Simulation summary

Compound	Symmetry	Functional	Result
Tl2MnGeCl6	R-3	r2SCAN+U+rVV10	m*<sub>DOS</sub> (electrons) 1.5 mₑ; conduction-band effective DOS at 300 K 4.7e+19 per cm³; energy separation to the next conduction band of the same spin 0.36 eV; hole effective mass m<sub>h</sub>* 1.2 mₑ; DOS effective mass m*<sub>DOS</sub> (holes) 2.0 mₑ; effective valence band density of states (300 K) 7.2e+19 per cm³
silver scandium fluoride (Ag<sub>5</sub>Sc<sub>2</sub>F<sub>12</sub>)	C2/m	r²SCAN	m*<sub>DOS</sub> (electrons) 17 mₑ; conduction-band effective DOS at 300 K 1.8e+21 per cm³; energy separation to the next conduction band of the same spin 1.86 eV; hole effective mass m<sub>h</sub>* 7.5 mₑ; DOS effective mass m*<sub>DOS</sub> (holes) 12 mₑ; effective valence band density of states (300 K) 9.9e+20 per cm³
sodium lead nickel oxide (Na<sub>2</sub>PbNiO<sub>4</sub>)	P2/m	r2SCAN+U	m*<sub>DOS</sub> (electrons) 0.38 mₑ; conduction-band effective DOS at 300 K 5.8e+18 per cm³; energy separation to the next conduction band of the same spin 1.46 eV; hole effective mass m<sub>h</sub>* 2.2 mₑ; DOS effective mass m*<sub>DOS</sub> (holes) 6.5 mₑ; effective valence band density of states (300 K) 4.2e+20 per cm³
CaNbSbO6	P-31c	r²SCAN	m*<sub>DOS</sub> (electrons) 1.4 mₑ; conduction-band effective DOS at 300 K 4.2e+19 per cm³; CB1–CB2 separation 0.00 eV; hole effective mass m<sub>h</sub>* 7.0 mₑ; DOS effective mass m*<sub>DOS</sub> (holes) 16 mₑ; effective valence band density of states (300 K) 1.6e+21 per cm³
Sr<sub>6</sub>CaHf(BO<sub>3</sub>)<sub>6</sub>	R-3	r²SCAN	m*<sub>DOS</sub> (electrons) 0.97 mₑ; conduction-band effective DOS at 300 K 2.4e+19 per cm³; CB1–CB2 separation 0.09 eV; hole effective mass m<sub>h</sub>* 8.3 mₑ; DOS effective mass m*<sub>DOS</sub> (holes) 16 mₑ; effective valence band density of states (300 K) 1.7e+21 per cm³
vanadium tetrafluoride	C2/c	r2SCAN+U+rVV10	m*<sub>DOS</sub> (electrons) 15 mₑ; conduction-band effective DOS at 300 K 1.4e+21 per cm³; energy separation to the next conduction band of the same spin 0.00 eV; energy of the opposite-spin conduction band minimum above the CBM 0.77 eV; hole effective mass m<sub>h</sub>* 7.9 mₑ; DOS effective mass m*<sub>DOS</sub> (holes) 7.4 mₑ
Tl2SnAs2O6	P-3m1	r2SCAN+rVV10	m*<sub>DOS</sub> (electrons) 2.0 mₑ; conduction-band effective DOS at 300 K 7e+19 per cm³; CB1–CB2 separation 0.99 eV; hole effective mass m<sub>h</sub>* 1.6 mₑ; DOS effective mass m*<sub>DOS</sub> (holes) 8.7 mₑ; effective valence band density of states (300 K) 6.5e+20 per cm³
GeSeF	C2/m	r2SCAN+rVV10	m*<sub>DOS</sub> (electrons) 2.0 mₑ; conduction-band effective DOS at 300 K 7.1e+19 per cm³; CB1–CB2 separation 1.31 eV; hole effective mass m<sub>h</sub>* 0.87 mₑ; DOS effective mass m*<sub>DOS</sub> (holes) 1.1 mₑ; effective valence band density of states (300 K) 2.8e+19 per cm³
NaZn(BH<sub>4</sub>)<sub>3</sub>	P2<sub>1</sub>/c	r²SCAN	m*<sub>DOS</sub> (electrons) 3.3 mₑ; conduction-band effective DOS at 300 K 1.5e+20 per cm³; CB1–CB2 separation 0.00 eV; hole effective mass m<sub>h</sub>* 4.6 mₑ; DOS effective mass m*<sub>DOS</sub> (holes) 7.4 mₑ; effective valence band density of states (300 K) 5e+20 per cm³
strontium bismuth selenide (SrBi<sub>2</sub>Se<sub>4</sub>)	R-3m	r2SCAN+rVV10	m*<sub>DOS</sub> (electrons) 0.29 mₑ; conduction-band effective DOS at 300 K 4e+18 per cm³; CB1–CB2 separation 0.32 eV; hole effective mass m<sub>h</sub>* 0.72 mₑ; DOS effective mass m*<sub>DOS</sub> (holes) 0.71 mₑ; effective valence band density of states (300 K) 1.5e+19 per cm³
K2Cd2O3	P21/c	r²SCAN	m*<sub>DOS</sub> (electrons) 0.25 mₑ; conduction-band effective DOS at 300 K 3.2e+18 per cm³; CB1–CB2 separation 3.65 eV; hole effective mass m<sub>h</sub>* 1.6 mₑ; DOS effective mass m*<sub>DOS</sub> (holes) 1.7 mₑ; effective valence band density of states (300 K) 5.5e+19 per cm³
ScTa(PO<sub>4</sub>)<sub>2</sub>(SO<sub>4</sub>)	Cc	r²SCAN	m*<sub>DOS</sub> (electrons) 5.5 mₑ; conduction-band effective DOS at 300 K 3.3e+20 per cm³; CB1–CB2 separation 0.10 eV; hole effective mass m<sub>h</sub>* 4.9 mₑ; DOS effective mass m*<sub>DOS</sub> (holes) 5.4 mₑ; effective valence band density of states (300 K) 3.1e+20 per cm³